According to LDA, monoclinic Ba$_6$Mn$_6$Zn$_6$Se$_{17}$S (space group Cm) (remark: not the ground state) has a largest spin moment on one atom of 4.565 μB.